Calculations on S for Ge in plane 1 (site 7, with 3 Ti, 1 Ge and 2 Si as neighbours) at a contact of amorphous Ti0.50(Si,Ge)0.50 on Si0.5Ge0.5, wide sample 2 with r²SCAN (VASP, relaxed) yield an impurity segregation energy from the bulk of -2.06 eV, a shift in the Schottky barrier for electrons of -0.00984 eV and a dopant-induced volume change of 4.70 Å³.
Calculations on the arsenic impurity occupying silicon site 1 in plane 3, surrounded by 4 Si, at an amorphous Ti0.33Si0.67 contact on silicon (sample 3) with PET-MAD (a learned potential, unrelaxed) yield an impurity segregation energy from the bulk of -0.111 eV.